We ran DFT-HSE06 on Al6Ga2N6AsP (Cm, #8) (remark: doubtful: it includes the strain energy of another functional's geometry) and found that its mixing enthalpy with respect to Pm GaAl3N3As and Pm GaAl3N3P is 1.259 meV atom⁻¹.